crystal & symmetry & method & remark & E$_{form}$ [eV/atom] & expt. \\
\hline
CuCr$_4$Te$_8$ & F$\bar{4}$3m & HSE & - & -0.40 & - \\
AlGaIn₂S₆ & C2/c, #15 & r²SCAN & - & -0.88 & - \\
Bi$_2$SrS$_6$ & P$\bar{3}$1m & PET-OMAD-S (machine-learned potential) & - & -0.32 & - \\
AlGa$_2$Rh$_4$Y & R$\bar{3}$m & r²SCAN & - & -0.89 & - \\
FeMn$_3$B$_2$C$_2$ & Pm & LDA & doubtful: it includes the strain energy of another functional's geometry & 0.05 & - \\
AuTaHf & P4/nmm & mBEEF & doubtful: it includes the strain energy of another functional's geometry & -0.38 & - \\
BaTiO3 & C2221 & r²SCAN+D3(BJ)-ATM & - & -3.45 & BaTiO3 (P4mm): formation enthalpy = -394.8 kcal/mol, or -3.424 eV/atom \\
TiCuGe & P6$_3$mc & GGA-PBEsol & - & -0.46 & - \\